Calculated properties

We ran r2SCAN-D4//ωB97X-D3(BJ) on gas-phase dissociative attachment (e + SiH(OH)2 → OH + SiH(OH)⁻) (remark: not checked against measurements) and found that its thermochemical threshold at 0 K is 3.59 eV.

When the ionizing electron–GeF3(OH) collision producing GeF3 + OH⁺ + 2e in the gas phase is calculated with ωB97M-V//ωB97X-D3(BJ) (remark: not checked against measurements), the thermochemical threshold at 0 K is 17.31 eV.

When the gas-phase dissociative ionization e⁻ + SnMe(OMe) → Sn(OMe)⁺ + CH3 + 2 e⁻ is calculated with CCSD(T)//ωB97X-D3(BJ) (remark: not checked against measurements), the thermochemical threshold at 0 K is 8.91 eV.

When the gas-phase ion-pair formation e⁻ + SiCl4(PMe3) → SiCl3(PMe3)⁺ + Cl⁻ + e⁻ is calculated with ωB97M-V//ωB97X-D3(BJ) (remark: not checked against measurements), the thermochemical threshold at 0 K is 5.43 eV.